Se4 V5 (space group I4/m, No. 87), +2.25% biaxial strain parallel to (001) by MVS → calculated band gap 0.00 eV
Al3 Cu1 Ru1 (space group I4mm, No. 107) by PBEsol+DMFT → calculated band gap 0.00 eV
V2WMo2 (space group R-3m) by HSE06 → calculated band gap 0.00 eV
27R-SiC (space group R3m) by PBEsol → calculated band gap 1.90 eV [experiment: SiC (6H): band gap = 3.02 eV (at low temperature)]
Mg2 Mn1 N3 (space group P-1, No. 2), uniaxial [001] strain of -3% by HSE06 (remark: doubtful: the step to a band edge, which was taken from another method's bands, may not hold here) → calculated band gap 2.07 eV
Hf2 Te6 Ti1 (space group C2/m, No. 12) by HSEsol → calculated band gap 0.00 eV
HgZnTe2 (space group Pm) by PBEsol (remark: doubtful: the gap is so narrow that the bands may be crossed or inverted) → calculated band gap 0.09 eV
SrCaNI (space group P63mc) by DD-PBE0 → calculated band gap 3.28 eV